Simulation summary

1. pristine ruthenium (0001) substrate, surface Ru atom (bonded to 9 Ru, and to C of the adsorbate; level with the adsorbate-free surface's top heavy atom; one of 9 alike) beside the adsorbed product of the step AlMe2* → AlMe* + Me* (earlier: AlMe3 monomer dissociates at its bond to Me), at a coverage of 0.99/nm²: r²SCAN on r²SCAN+rVV10 geometries (remark: one Me had left the Al atom beforehand, which the equation doesn't show; the product may have lower forms) atoms-in-molecules (AIM) charge on Ru in the ground state 0.07 e, Ru Bader charge (core-hole state, incl. hole charge) -0.22 e, peak-to-peak variation of the initial-state ruthenium 3d5/2 shift among like atoms 0.12 eV